DFT results

When Cl_O in a-InGaZnO4 (cooling rate 3 K/ps) (where the host O had one 1.98 Å bond to Zn and three bonds to In of 2.15, 2.17 and 2.19 Å) is calculated with HISS (remark: a learned potential made the glass; not checked against measurements; one site in one model), the reaction energy ΔE for V_O (charge 0) + ½Cl2 → filled site (charge +1) with EF at the conduction band minimum (negative if favourable) is -1.90 eV and the reaction energy ΔE for V_O (charge +2) + ½Cl2 → filled site (charge +1) with EF at the conduction band minimum (negative if favourable) is -1.96 eV.